Simulation summary

Compound & Symmetry & Theory & Remark & top zone-centre optical mode [cm-1] \\
\hline
trigonal magnesium silicon arsenide (MgSiAs$_{2}$) & P3m1, No. 156 & r2SCAN & without LO-TO splitting & 455 \\